DFT results

According to r2SCAN meta-GGA, BiPbPd6 (No. 65) (P4/mmm ordered phase) has an average DOS within approximately ±0.4 eV of the Fermi level of 0.428 states/eV per atom.

At the DFT (PBEsol) level, Al6BInN8 (No. 156) shows a calculated bandgap energy of 1.32 eV.

At the r2SCAN meta-GGA level, Mo3V (No. 225) (7.5 GPa) shows a 589 nm reflectivity of 60.05 % and a refractive index n (λ = 193 nm) of 0.940.

According to MACE-MPA-0 (machine-learned potential), MgCdMn4S2Se4 (P1) (remark: not the ground state) has a bulk elastic modulus of 44 GPa.